Computed values

At the PBEsol level, monoclinic Ga₃La(001) surface [C2/m, No. 12] (t_film = 20.8 Å) shows a work function of 3.93 eV. According to PBEsol, rhombohedral In₂Au₄Sb(112̄0) surface [R3̄m, No. 166] (t_film = 7.2 Å) has a work function of 4.44 eV. According to r²SCAN, tetragonal Ti₃CN₂(100) surface [P4/nmm, No. 129] (t_film = 9.0 Å) has a work function of 3.26 eV. At the r²SCAN level, cubic Ga₆NiLa₂(110) surface [Fm3̄m, No. 225] (t_film = 12.5 Å) shows a work function of 3.93 eV. According to HSE06, tetragonal Zn₅Sc₄Ca(110) surface [P4/mmm, No. 123] (t_film = 9.5 Å) has a work function of 3.70 eV. According to HSE06, the (11-20) surface of Ag2Cu7 [R-3] (6.8 Å film) (remark: doubtful: the k-mesh, or the interpolation on it, may be too coarse) has a work function of 4.27 eV. According to PBEsol, tetragonal GaMg₈(001) surface [I4/mmm, No. 139] (t_film = 8.8 Å) has a work function of 3.67 eV. At the LDA level, monoclinic CoZrSi(010) surface [P2₁/m, No. 11] (t_film = 3.8 Å) shows a work function of 3.48 eV. According to HISS, tetragonal Ag₂SrSbAs(100) surface [P4/nmm, No. 129] (t_film = 4.6 Å) has a work function of 4.52 eV. According to PBEsol, a (110) thin film of MoWTa₄ (≈9-Å-thick layer) has a work function of 4.75 eV. According to PBEsol, orthorhombic AuPd₆Fe₂(001) surface [Fmmm, No. 69] (t_film = 11.7 Å) has a work function of 4.93 eV. According to r2SCAN+rVV10, the (100) surface of HfMoO4 [Cmmm] (6.7 Å film) has a work function of 5.08 eV. According to r²SCAN, the (110) surface of Sr2Au2Bi [Cmmm] (9.0 Å film) (remark: doubtful) has a work function of 2.54 eV. At the HSE06 level, hexagonal Ga₂Cu₄ZrSc(112̄0) surface [P6̄m2, No. 187] (t_film = 10.4 Å) shows a work function of 4.39 eV. According to HSE03+SOC, tetragonal PtCoW₂(100) surface [I4/mmm, No. 139] (t_film = 9.4 Å) has a work function of 4.51 eV. At the HSE06 level, the (10-10) surface of Rh2Au3Zn4 [P-3m1] (3.7 Å film) shows a work function of 4.47 eV.